trigonal Pd3C2O2 (space group P-31m) was studied in r2SCAN+rVV10, where its density equals 5.80 g/cc, its E_coh per atom equals 5.27 eV/atom and its D(EF) equals 0.229 per eV per atom.
Within DFT-HSE06, orthorhombic MoRbAsO6 (space group Ima2) is found to have a theoretical bandgap energy of 3.5 eV.